DFT results

Calculations on amorphous indium gallium oxide (In:Ga = 1:1 in atomic ratio) with interstitial oxygen (per-site values, averaged) with HISS + transition-state theory with r²SCAN prefactors (remark: a learned potential made the glass; not checked against measurements; it may sooner change its charge at most sites; a lower hop is often missed) yield a log10 k_hop, O-O bond passing to a different O pair via the lowest barrier, k in s⁻¹, q = 0, 100 °C of -7.8, a log10 k_hop, O-O bond passing to a different O pair via the lowest barrier, k in s⁻¹, q = 0, 250 °C of -1.9 and a log10 k_hop, O-O bond passing to a different O pair via the lowest barrier, k in s⁻¹, q = 0, 400 °C of 1.4.

With DD-PBE0 + transition-state theory with r²SCAN prefactors, we obtain for fluorine substituting for oxygen in amorphous indium gallium zinc oxide (In:Ga:Zn = 1:3:2) (per-site values, averaged) (remark: a learned potential made the glass; not checked against measurements; a lower hop is often missed; one hop doesn't show how mobile it is) a log₁₀(k/s⁻¹) for the lowest-barrier F hop to another site, q = +1, 100 °C of -9.6, a log₁₀(k/s⁻¹) for the lowest-barrier F hop to another site, q = +1, 250 °C of -3.2 and a log₁₀(k/s⁻¹) for the lowest-barrier F hop to another site, q = +1, 400 °C of 0.3.

Calculations on a single H₂ molecule in an interstitial position in amorphous 2:1 Ga-Zn oxide (averaged over sites lining the voids) with HSE06 (relaxed in HSE06) + transition-state theory with r²SCAN prefactors (remark: a learned potential made the glass; not checked against measurements) yield a log10 of the lowest-barrier hop rate per second for H₂ migration, charge 0, at 100 °C of 1.6, a log10 of the lowest-barrier hop rate per second for H₂ migration, charge 0, at 250 °C of 4.6 and a log10 of the lowest-barrier hop rate per second for H₂ migration, charge 0, at 400 °C of 6.2.

With HSE06 + transition-state theory with r²SCAN prefactors, we obtain for H_i defect in amorphous Al-Sn-Zn oxide, cation ratio Al:Sn:Zn = 1:2:4 (per-site values, averaged) (remark: a learned potential made the glass; not checked against measurements) a common logarithm of the proton jump frequency in s⁻¹ from one O to another over the lowest barrier, charge state +1, at 100 °C of 5.5, a common logarithm of the proton jump frequency in s⁻¹ from one O to another over the lowest barrier, charge state +1, at 250 °C of 7.6 and a common logarithm of the proton jump frequency in s⁻¹ from one O to another over the lowest barrier, charge state +1, at 400 °C of 8.8.